Crystal & Space group & Case & Method & Remark & Result \\
\hline
wurtzite zinc(II) oxide & - & Co$_\text{Zn}$ defect, charge 0, spin 3/2, about C3v symmetry, nucleus: O with 4 Zn at 1.97 to 1.98 Å, 4.98 Å from the atom with the most spin, mean of 9 alike & r²SCAN on HSE06 geometries & in a test radical the isotropic part was over 25% off the all-electron value & isotropic part of the ¹⁷O hyperfine tensor -0.60 MHz; anisotropic part b of the ¹⁷O hyperfine interaction (A∥ = a$_{iso}$ + 2b) -0.18 MHz \\
ionizing electron–NbF$_{5}$(CO) collision producing NbF$_{5}$ + CO⁺ + 2e in the gas phase & - & - & PBE0-D3(BJ)//ωB97X-D3(BJ) & not checked against measurements & thermochemical reaction threshold ΔE(0 K) 14.29 eV \\
hydrogen–lead neutral-atom pair in isolation & - & zero of energy at infinitely separated atoms, lowest electronic state obtained & scalar-relativistic MP2 & not checked against measurements; lacks spin-orbit coupling, which matters here & interaction potential at an internuclear distance of 0.45 Å 199.3 eV; interaction potential at an internuclear distance of 0.5 Å 146.8 eV; interaction potential at an internuclear distance of 0.6 Å 83.37 eV; interaction potential at an internuclear distance of 0.7 Å 49.66 eV; interaction potential at an internuclear distance of 0.8 Å 30.48 eV; interaction potential at an internuclear distance of 0.9 Å 18.75 eV \\
clean (0001) facet of Ru & - & reaction [C7H5O]* + HfCl4 → Cl* + [C7H5O]HfCl3* at a full inhibitor layer of benzaldehyde (bound by benzaldehyde → C7H5O* + ½ H2; 2.5 per nm²), 1.57 nm² surface unit cell & rev-vdW-DF2//r²SCAN+rVV10 & not checked against measurements; an unconfirmed saddle & saddle-point energy relative to the isolated reactants 0.07 eV; activation energy from the adsorbed state 1.09 eV \\
interstitial-O-containing asymmetric Σ27 GB in bcc Mo, planes (1 $\bar{4}$ 1)/($\bar{1}$1 $\bar{4}$ 5), misorientation angle 35.4° & - & ML-potential energy ranking 46 of 87 (1 = lowest energy), solute loading 0.79 atoms per nm² & r²SCAN + Landauer transport & this method missed its lab check on pure metals' clean boundaries; the solute changed the boundary's structure & solute contribution to the specific grain boundary resistance 0.053 fΩ m²; areal resistance 0.997 fΩ m²; average probability that an electron coming from the (1 $\bar{4}$ 1) grain is reflected 55.2 %; average probability that an electron coming from the ($\bar{1}$1 $\bar{4}$ 5) grain is reflected 54.5 %; ballistic Landauer conductance per unit area 0.5503 ×10¹⁵ S/m² \\
reaction ring-C6* → chain-C6* on Co/Si-terminated CoSi(100) & - & chain-C6: a chain of bare carbon atoms, ring-C6: a ring of bare carbon atoms & r²SCAN+rVV10//rev-vdW-DF2 & the same calculation in rev-vdW-DF2 missed its lab check; the surface itself rearranges; the barrier may be too low, as DFT didn't follow the whole path; the slab's lower magnetic state isn't used & activation barrier relative to the adsorbed reactant 0.58 eV \\
gaseous Fe(C6H6)⁺ & - & quartet, cation of: (benzene)iron & ωB97X-D3(BJ) & a structure keeps a stray imaginary mode & net atomic charge of iron in the Hirshfeld scheme 0.46 e; Hirshfeld charge on the benzene ligand 0.54 e; Hirshfeld spin density on Fe 2.92; Hirshfeld spin population on the benzene ligand 0.09 \\
CF on a (2×2)-O overlayer at fcc hollows on Ir(111), θ_O = 1/4 ML & - & molecular adsorbate, areal density 0.98 nm⁻² & vdW-DF2 & not checked against measurements; at best metastable, as a reacted form is lower in r2SCAN+rVV10; a bond of the surface opens & binding energy to the surface (negative if bound) -4.55 eV \\
2H-WS2 (P63/mmc) with Ta on 2% of the W sites (3.7×10²⁰ cm⁻³) & - & bulk layered crystal, periodic array of neutral dopants, at the undoped r2SCAN+rVV10 lattice & r²SCAN+rVV10 & not checked against measurements & mean Δa/a$_{0}$ (free cell) -0.049 %; strain along the c axis if the cell were allowed to relax -0.455 %; lattice strain perpendicular to the c axis upon cell relaxation 0.153 %; lattice strain Δa/a$_{0}$ normalised by the number of dopant atoms per unit volume -1.34 Å^3; theoretical E$_{g}$(strained) − E$_{g}$(unstrained) for the dopant-induced lattice strain alone -0.026 eV \\
amorphous SiO2 with 4.1 OH per nm², carrying the product of O-H* + Mo(C6H6)2 → O-Mo(C6H6)(C6H6·H)* & - & reaction Mo(C6H6)(C6H6·H)* + H2 → MoH(C6H6)(C6H6·H)* + H* (with that H on an atom that held the fragment, and then MoC12H14 leaves to the gas), in-plane cell area 1.45 nm², pressure of the gas 10 Pa & transition-state theory on optB88-vdW//r²SCAN+rVV10 & not checked against measurements; a lower path may exist; one patch of a glass that a learned potential made; the precursor's own reaction is doubtful; the slab has a lower form; with estimated vibrations & k$_{B}$ T² d ln k/dT for the reaction from the adsorbed state at 250 °C 0.68 eV; log10 of the rate constant from the adsorbed state in s⁻¹ at 250 °C 5.1; log10 of the rate constant of the reverse reaction in s⁻¹ at 250 °C 8.1; lg of the reactive collision probability at the surface at 250 °C -11.4 \\
rhombohedral IGZO (ZnInGaO$_{4}$) & #160 & Ce$_\text{In}$ defect & HSE & not checked against measurements & spectral width of the emission at T = 300 K (h⁺ capture, initial q = 0) 0.67 eV \\
SiFN(CH$_{3}$)$_{2}$(a) → SiN(CH$_{3}$)$_{2}$(a) + F(a) on the Si-terminated (112) face of the tetragonal polymorph of WSi$_{2}$ & - & - & rev-vdW-DF2 & - & breaking Si-F bond distance at the TS 1.86 Å; rigid-slab imaginary frequency at the first-order saddle point, given as a positive number 153 cm-1; net atomic Bader charges summed over the adsorbate in the transition state -0.23 e; zero-point energy correction to the forward activation energy -0.06 eV \\
an interstitial O2 molecule in amorphous In-Ga oxide (In:Ga = 1:2) & - & - & r²SCAN & a learned potential made the glass; not checked against measurements, and a related check on crystals missed & standard deviation of the defect transition level between charge states 0 and -2 across sites neighbouring voids 0.21 eV; standard deviation of the defect transition level between charge states 0 and -1 across sites neighbouring voids 0.32 eV; standard deviation of the defect transition level between charge states -1 and -2 across sites neighbouring voids 0.16 eV \\
F$_{2}$ adsorbed on the hydroxylated ($\bar{1}$11) surface of monoclinic HfO$_{2}$ carrying 2.3 terminal OH, 2.3 bridging OH and 2.3 H$_{2}$O per nm² & - & molecular adsorbate, areal density 0.76 nm⁻² & RPBE-D3//r²SCAN+rVV10 & not checked against measurements; at best metastable, as a reacted form is lower in r2SCAN+rVV10 & binding energy to the surface (negative if bound) -0.30 eV \\
Ni(111)/w-GaN(0001)/Ni(111) capacitor in short circuit & - & monodomain ferroelectric 8 cation layers thick, fcc Ni strained to be commensurate with it, sharp interfaces, layers indexed from the interface where P points into the film & r²SCAN+rVV10 & not checked against measurements & polar cation–anion offset (out of plane, cation plane no. 7) 0.64 Å; polar cation–anion offset (out of plane, cation plane no. 8) 0.70 Å \\
bcc tantalum metal & - & diffusion of the Si$_\text{Ta}$-V$_\text{Ta}$ complex, path: the lowest for long-range travel & r²SCAN & - & diffusion energy barrier 0.91 eV \\